Computed values

compound & space group & theory & atomic volume [Å3/atom] \\
\hline
PbSi$_3$CGe$_3$ & Pmm2 & hybrid DFT (HSE06) & 20 \\